DFT results

Crystal & Case & Method & Remark & Adsorption energy E$_{ads}$ (negative = exothermic) [eV] \\
\hline
HF adsorbed on α-cristobalite SiO2(101) with 4.9 OCH3 per nm² & coverage 0.61 per nm², intact & RPA+rSE@PBEsol//r2SCAN+rVV10 & not checked against measurements & -0.54 \\